At the DFT code (r2SCAN, Freysoldt) level, 4-fold coordinated vacancy with a neighboring Sn atom in Y$_2$O$_3$ at a relative chemical potential Δμ(O) of −2 eV shows an energy depth of the first captured electron of 2.96 eV and an optical ionization energy of the first trapped electron of 4.41 eV. According to PBE, K2Pt2Sn in Immm has a theoretical density of 7.05 g/cm³, an energy above the convex hull of competing phases of -22 meV atom⁻¹, an atomisation energy per atom of 3.50 eV/atom and a density of states at the Fermi energy of 0.50 per eV per atom. According to our DFT code (r2SCAN), InP grown in a hydrogen ambient (10^0 bar, 620 °C, anion share 0.8) with Zn at a doping level of 10^16.8 cm⁻³ has a base-10 logarithm of the hole concentration per cm³ of 16.79, a decimal logarithm of the compensation charge density in cm⁻³ of 13.09, a log₁₀ solid solubility (cm⁻³) of 18.40 and a chemical potential excess over saturation of -0.458 eV. At the DD-r2SCANH with spin-orbit coupling level, Au1 Cs1 F6 in No. 216 shows a calculated band gap of 8.64 eV. At the HSE06+D3 level, TlOCl in Pmmn shows an average volume per atom of 20.3 Å³ per atom. At the r2SCAN level, Ba1 Cu4 Lu1 in No. 191 shows a heat of formation of -0.13 eV/atom. According to r2SCAN, scheelite LiYF$_4$ has a heat of formation of -4.07 eV/atom. At the effective-mass theory with HSE06 parameters and dopant level level, InP containing 1.2×10¹⁵ cadmium atoms per cm³ and subjected to +0.52% strain shows a binding energy (BE) of 40.4 meV and a r$_{rms}$ of 2.52 nm. At the Quantum ESPRESSO (B86bPBE-XDM) level, CHBr(CH$_3$)(CN) as modeled shows an E$_{lat}$ of 61.2 kJ mol⁻¹ and a mole volume of 67.6 cm³/mol. According to r2SCAN, Al1 C2 Li1 O6 in No. 148 has an average volume per atom of 8.7 Å³ per atom. At the DFT code (PBEsol) level, Ge: germanium with 2 O and 1 Si added, structure e9f225 shows an energy difference ΔE with respect to the starting configuration of 0.07 eV. At the DFT code (r2SCAN) level, GaAs, doped with 10^18 cm⁻³ Zn, grown at 650 °C with anion share 0.3 (remark: an upper limit) shows a decimal logarithm of the compensation charge density in cm⁻³ of 12.